Simulation summary

LAK on r2SCAN geometries run on am-InGaZnO4, Zn atom (bonded to 4 O; 3.01 Å from the defect) at an O vacancy holding two H (charge 0; as one H on metal and a hydroxyl; the missing O was bonded to 3 In; nearest metals In at 2.0 Å, In at 2.1 Å, In at 2.3 Å, Zn at 3.0 Å and Zn at 3.2 Å) (remark: such values missed their lab check; a learned potential made the glass; it may ionize in a larger cell; includes a lasting rearrangement of the glass) finished: nuclear quadrupole coupling constant C_Q of ⁶⁷Zn = 30.0 MHz